Calculated properties

formula; symmetry; case; functional; remark; E_surf [J m⁻²]
RuPtNi2; P4/mmm; (110) surface, 9.3 Å film; WC; doubtful: it includes the strain energy of another functional's geometry; 2.88
PtTi4Zn(101) surface; P4/mmm, #123; thickness t = 8.9 Å; SevenNet-l3i5 (machine-learned potential); -; 1.62
AuMg4PtRh2(10-10) surface; R-3m, #166; thickness t = 5.1 Å; r2SCAN+SOC; doubtful: it includes the strain energy of another functional's geometry; 1.73
MgCd3STe3; P3m1; (11-20) surface, 11.1 Å film; N12-SX; doubtful: it includes the strain energy of another functional's geometry; 0.14
ordered Sn0.5Si0.5O2(010) surface; Cmmm, #65; thickness t = 6.4 Å; rigid-ion Morse (force field); -; 1.79
BaCuGa3(100) surface; I4mm, #107; thickness t = 6.6 Å; HSE; doubtful: it includes the strain energy of another functional's geometry; 0.79
Nb6PtV(100) surface; I4/mmm, #139; thickness t = 9.1 Å; PET-OMAD-S (machine-learned potential); -; 2.18
Au4CuGa(010) surface; Cmmm, #65; thickness t = 21.7 Å; vdW-DF3-opt2; doubtful: it includes the strain energy of another functional's geometry; 0.99
WRhNi6; I4/mmm; (100) surface, 9.1 Å film; HSE; doubtful: it includes the strain energy of another functional's geometry; 2.10
CoNi2Sr(11-20) surface; R-3m, #166; thickness t = 6.0 Å; r²SCAN; -; 1.39
ordered MgIn0.8Al0.2(101) surface; P4/mmm, #123; thickness t = 9.4 Å; PET-OMat-S (machine-learned potential); -; 0.59
In10Sn4Bi; I4/m; (100) surface, 11.2 Å film; HSE; doubtful: it includes the strain energy of another functional's geometry; 0.35
WRu3; I4/mmm; (100) surface, 3.8 Å film; HSE; doubtful: it includes the strain energy of another functional's geometry; 3.25
ordered In0.25Ga0.75(100) surface; I4/mmm, #139; thickness t = 4.1 Å; optB88-vdW; doubtful: it includes the strain energy of another functional's geometry; 0.57
ordered InP0.2As0.8(010) surface; Imm2, #44; thickness t = 10.7 Å; r2SCAN+D3(BJ); doubtful: it includes the strain energy of another functional's geometry; 0.71
Co2La6N(010) surface; C2/m, #12; thickness t = 3.8 Å; GGA-PBEsol; -; 0.84